Calculated properties

Within HSEsol, the neutral C interstitial (C_i) in BaIr (P6_3/mmc, No. 194) (32-atom supercell) (remark: doubtful) is found to have a near-Fermi-level density of states (DOS, window half-width ≈ 0.4 eV) of 0.382 states/eV per atom. Zn substituting for Hg (next to 1 S, 1 Se and 2 Te) in Hg4SSe2Te (P1) (1 in 16) was studied in optB88-vdW, where its computed energy gap between occupied and unoccupied states equals 0.000 eV. Within PBEsol+SOC, ZnVO3 (Cmcm) is found to have a max. atomic spin moment ms of 0.994 μB and a maximum magnitude of the site-projected orbital moment of 0.024 μB. Within MACE-MPA-0 (machine-learned potential), Ca2Pd2Bi (C2/c, No. 15) is found to have a lowest Γ-point phonon frequency excluding acoustic modes (imaginary reported as negative) of 44.09 cm^-1. Within r2SCAN meta-GGA, P substituting for S in LiHg2TlS4 (I-42m) (1 in 16) is found to have a lattice constant a of 5.794 Å, a unit-cell parameter c of 11.82 Å, a ⟨d⟩ from the doped site to its 4 NNs of 2.491 Å and a relative change in volume per atom of -0.315 %. The (11-20) face of CaGeO3 (R-3, No. 148) (5.2 Å thick film) was studied in r2SCAN meta-GGA, where its VBM depth below vacuum equals 6.3 eV. Within LAK, In4BiSb3 (P-43m, No. 215) (remark: doubtful: it includes the strain energy of another functional's geometry) is found to have an energy of mixing ΔE_mix (reference states: InSb and InBi, both in space group F-43m) of 5.741 meV atom⁻¹. The (001) surface of VPt5Ni6 (Immm) (16.9 Å film) was studied in HSE06 hybrid DFT, where its near-Fermi-level density of states (DOS, window half-width ≈ 0.2 eV) equals 0.783 states/eV per atom. Within DFT (PBEsol), a thin film exposing the (110) face of Mg4Ag5Zn (around 9 Å in thickness) is found to have a lattice constant a of 4.620 Å, a b of 16.06 Å, a mean nearest-neighbour (NN) spacing of 2.770 Å and a thickness between the outermost atoms of 7.210 Å. Within HISS, the (100) face of CaAg4Zn2 (I4/mmm, No. 139) (10.4 Å thick film) (remark: doubtful: it includes the strain energy of another functional's geometry) is found to have an E_surf of 0.9 J m⁻². Within DFT (PBEsol), Ga at the Al position (Ga_Al) (next to 3 Ni and 3 Pd) in Zr2PdNi3Al2 (P3m1, No. 156) (1-in-8 replacement) is found to have a near-Fermi-level density of states (DOS, window half-width ≈ 0.4 eV) of 0.616 states/eV per atom. Within PET-MAD-S 1.6 (machine-learned potential), the (010) face of avogadrite (KBF4) (8.2 Å thick film) is found to have an E_surf of 0.2 J m⁻².